{"compound": "Ni3Ga7", "space_group": "Im-3m", "system": "conduction electrons", "method": "r2SCAN with spin–orbit coupling", "remark": "The undoped crystal's own electrons and holes change the coefficient by 10 μV/K or more up to 10²¹ per cm³ at 300 K, up to 10²¹ at 600 K and up to 10²¹ at 900 K, and the second set's often at heavier doping and lower temperature too. Those values hang on the overlap, and on giving electrons and holes the same relaxation time. HSE06 gives these bands no gap", "highest power factor over relaxation time (300 K) [×10¹⁰ W/(m K² s)]": 0.81, "highest power factor over relaxation time (600 K) [×10¹⁰ W/(m K² s)]": 2.5, "highest power factor over relaxation time (900 K) [×10¹⁰ W/(m K² s)]": 5.1}
{"compound": "Ba2Ca2BiSbS", "space_group": "I4mm", "system": "electrons", "method": "HSE06 with spin–orbit coupling", "highest power factor over relaxation time (300 K) [×10¹⁰ W/(m K² s)]": 2.7, "highest power factor over relaxation time (600 K) [×10¹⁰ W/(m K² s)]": 7.2, "highest power factor over relaxation time (900 K) [×10¹⁰ W/(m K² s)]": 13}
{"compound": "HgZn2S3", "space_group": "Fdd2", "system": "hole transport", "method": "HSE06 with spin–orbit coupling", "highest power factor over relaxation time (300 K) [×10¹⁰ W/(m K² s)]": 14, "highest power factor over relaxation time (600 K) [×10¹⁰ W/(m K² s)]": 35, "highest power factor over relaxation time (900 K) [×10¹⁰ W/(m K² s)]": 55}
{"compound": "orthorhombic CsPbBr3", "space_group": "Pnma", "system": "electrons", "method": "HSE06 with spin–orbit coupling", "highest power factor over relaxation time (300 K) [×10¹⁰ W/(m K² s)]": 8.5, "highest power factor over relaxation time (600 K) [×10¹⁰ W/(m K² s)]": 16, "highest power factor over relaxation time (900 K) [×10¹⁰ W/(m K² s)]": 21}
{"compound": "In2Se3", "space_group": "Cc", "system": "hole transport", "method": "HSE06 with spin–orbit coupling", "highest power factor over relaxation time (300 K) [×10¹⁰ W/(m K² s)]": 6.1, "highest power factor over relaxation time (600 K) [×10¹⁰ W/(m K² s)]": 17, "highest power factor over relaxation time (900 K) [×10¹⁰ W/(m K² s)]": 26}
{"compound": "InGaTe3", "space_group": "Cc", "system": "hole transport", "method": "r2SCAN with spin–orbit coupling", "remark": "The undoped crystal's own electrons and holes change the coefficient by 10 μV/K or more up to 10¹⁸ per cm³ at 900 K, and the second set's often at heavier doping and lower temperature too. Those values hang on the gap, and on giving electrons and holes the same relaxation time. r2SCAN usually makes a gap too narrow. HSE06 gives these bands a gap of 1.18 eV", "highest power factor over relaxation time (300 K) [×10¹⁰ W/(m K² s)]": 4.2, "highest power factor over relaxation time (600 K) [×10¹⁰ W/(m K² s)]": 14, "highest power factor over relaxation time (900 K) [×10¹⁰ W/(m K² s)]": 24}
{"compound": "AgPSe", "space_group": "Pnma", "system": "conduction electrons", "method": "r2SCAN with spin–orbit coupling", "remark": "The undoped crystal's own electrons and holes change the coefficient by 10 μV/K or more up to 10²⁰ per cm³ at 300 K, up to 10²¹ at 600 K and up to 10²¹ at 900 K, and the second set's often at heavier doping and lower temperature too. Those values hang on the overlap, and on giving electrons and holes the same relaxation time. r2SCAN can close a real gap. HSE06 gives these bands a gap of 0.02 eV", "highest power factor over relaxation time (300 K) [×10¹⁰ W/(m K² s)]": 10, "highest power factor over relaxation time (600 K) [×10¹⁰ W/(m K² s)]": 20, "highest power factor over relaxation time (900 K) [×10¹⁰ W/(m K² s)]": 26}
{"compound": "Ba3TiSn2O9", "space_group": "P-3m1", "system": "conduction electrons", "method": "r2SCAN with spin–orbit coupling", "highest power factor over relaxation time (300 K) [×10¹⁰ W/(m K² s)]": 11, "highest power factor over relaxation time (600 K) [×10¹⁰ W/(m K² s)]": 17, "highest power factor over relaxation time (900 K) [×10¹⁰ W/(m K² s)]": 20}
{"compound": "GaAlP2", "space_group": "R3m", "system": "holes", "method": "r2SCAN with spin–orbit coupling", "highest power factor over relaxation time (300 K) [×10¹⁰ W/(m K² s)]": 17, "highest power factor over relaxation time (600 K) [×10¹⁰ W/(m K² s)]": 50, "highest power factor over relaxation time (900 K) [×10¹⁰ W/(m K² s)]": 87}
{"compound": "H5As3O10", "space_group": "P-1", "system": "hole transport", "method": "HSE06 with spin–orbit coupling", "remark": "The holes are so heavy that they may hop rather than move in bands, which the calculation assumes", "highest power factor over relaxation time (300 K) [×10¹⁰ W/(m K² s)]": 8.3, "highest power factor over relaxation time (600 K) [×10¹⁰ W/(m K² s)]": 12, "highest power factor over relaxation time (900 K) [×10¹⁰ W/(m K² s)]": 13}
{"compound": "Na3As-type Na3Sb", "system": "conduction electrons", "method": "r2SCAN with spin–orbit coupling", "highest power factor over relaxation time (with a coefficient of at least 100 microvolt per K, 900 K) [×10¹⁰ W/(m K² s)]": 7.3}
{"compound": "AgGaP2S6", "space_group": "C2", "system": "conduction electrons", "method": "HSE06 with spin–orbit coupling", "highest power factor over relaxation time (with a coefficient of at least 100 microvolt per K, 300 K) [×10¹⁰ W/(m K² s)]": 2.4, "highest power factor over relaxation time (with a coefficient of at least 100 microvolt per K, 600 K) [×10¹⁰ W/(m K² s)]": 6.7}